Simulation summary

A surface Mo atom (bonded to 14 Mo; 2.1 Å below the surface's top heavy atom; one of 16 alike) of clean Mo(110) surface was studied in r²SCAN ΔSCF on r²SCAN+rVV10 geometries, where its core-level Mo 3d5/2 binding energy (from the Fermi level, calibrated to one measured line) equals 228.03 eV, its core-level Mo 3d5/2 binding-energy shift (relative to the substrate's own line) equals 0.14 eV, its initial-state part of the Mo 3d5/2 shift (relative to the substrate's own line) equals 0.07 eV and its final-state (screening) part of the Mo 3d5/2 shift (relative to the substrate's own line) equals 0.07 eV.